First-principles data

Compound; System; Theory; Remark; Occupied Kohn-Sham defect level with respect to the conduction band edge, charge -1 [eV]
single H substituting for one O in amorphous Sn–Zn oxide of composition Sn:Zn = 2:1; site-averaged; HSE06 hybrid DFT; "a learned potential made the glass; not checked against measurements; leaves out levels buried in the valence band, so may be too shallow; some of its traps are shallow in r2SCAN, and may ionise in a larger cell"; -0.79